crystal & space group & theory & result & experiment \\
\hline
CsAuO2 & P63/mmc & PBEsol & mass density 9.078 g/cm³; avg. NN distance r_NN 2.415 Å; lattice parameter along the a axis 3.571 Å; c-axis length 11.99 Å; mean distance between the gold site and the 6 closest atoms 2.223 Å & - \\
palladium monosilicide & Pmmn & PBEsol & mass density 7.997 g/cm³; avg. NN distance r_NN 2.461 Å; lattice parameter along the a axis 3.317 Å; b lattice parameter 3.365 Å; c-axis length 5.003 Å; mean distance between the palladium site and the 10 closest atoms 2.664 Å & PdSi (MnP type, Pnma): density 7.76 g/cm³ \\